First-principles data

r²SCAN+U gives NaPu₄O₁₂ (#2) a fully spin-polarised energy range at the top of the valence band of 0.84 eV and an opposite-spin conduction band edge above the CBM of 0.07 eV.